Simulation summary

Cs2RbRuF6 in Fm-3m / r²SCAN / calculated minimum direct band gap 0.80 eV
TeF4 in P2_12_12_1 / GW (G0W0@r²SCAN) / calculated minimum direct band gap 7.64 eV / spectral weight of the quasiparticle peak at the VBM 0.81 / Z_CBM 0.84 / calculated E_gap with SO coupling 7.48 eV / calculated SOC-corrected minimum direct gap 7.48 eV